UHgKCl6 [P-31c, #163]; r2SCAN+rVV10; theoretical band gap: 0.84 eV
Sn2Pt4YLa [P-6m2, #187]; r²SCAN; colour CIELAB (L*): 69; colour CIELAB (a*): 6; colour CIELAB (b*): 4; colour CIELAB (C*): 7
Cd2HgTl3F9 [P-3m1, #164]; r2SCAN + SOC; r2SCAN gap with the coupling: 3.36 eV
AgSc2C [R-3m, #166]; r²SCAN; nearest neighbours (Sc–C): 2.28 Å; nearest neighbours (Sc–Ag): 3.04 Å
AgCd3C4O12 [C2, #5]; r²SCAN; energy of formation: -1.31 eV per atom
IrCo3Se8 [C2/m, #12]; r2SCAN+rVV10; plasma frequency: 3.50 eV; rms Fermi velocity: 3.64 ×10⁵ m/s; resistivity times mean free path: 16.1 ×10⁻¹⁶ Ω m²; lowest plasma frequency: 2.71 eV; highest plasma frequency: 3.93 eV; resistivity times mean free path along best axis: 12.7 ×10⁻¹⁶ Ω m²
VCrB2 [Amm2]; r²SCAN; volume: 8.6 Å³ per atom
BaBi2F8 [C2/m]; r2SCAN shifted to the HSE06 gap + SOC; refractive index at 589 nm (at 50° from c): 1.79; refractive index at 589 nm (along b): 1.81; refractive index at 589 nm (at 40° from a): 1.81
Sn6V6Zr [P6/mmm, #191]; r²SCAN; bulk modulus: 111 GPa
SnZnSbP [I212121, #24]; r2SCAN+rVV10; bulk over shear modulus: 1.84; longitudinal sound speed: 4.44 km/s; transverse sound speed: 2.49 km/s; mean sound speed: 2.77 km/s; Debye temperature: 277 K; minimum lattice thermal conductivity: 0.59 W/(m K)
Mg2SnVO6 [P1]; r2SCAN+U; net moment: 0.10 μB per atom
OsCl2F2 [Cmmm, #65]; r2SCAN+rVV10; bulk modulus: 28 GPa